DFT (r2SCAN) run on orthorhombic Fe2GeO5 in #26, (010) face finished: surface energy = 0.72 J/m2
DFT (r2SCAN) run on cubic Cd4O3Te in #215, (311) face finished: surface energy = 0.40 J/m2
DFT (r2SCAN) run on tetragonal Y2Fe3RhGe4 in #115, (102) face finished: surface energy = 1.36 J/m2
r2SCAN+rVV10 run on cubic Na3In3Sn5 in #215, (310) face finished: surface energy = 0.66 J/m2
DFT (r2SCAN) run on orthorhombic V6Fe12Ga5Ge in #65, (110) face finished: surface energy = 2.20 J/m2
r2SCAN+rVV10 run on BaCl2 in R-3m, (02-21) surface finished: surface energy = 0.23 J/m2
DFT (r2SCAN) run on triclinic Mn2Al2O7 in #2, (011) face finished: surface energy = 1.44 J/m2
DFT (r2SCAN) run on tetragonal Rh2WO6 in #136, (210) face finished: surface energy = 1.57 J/m2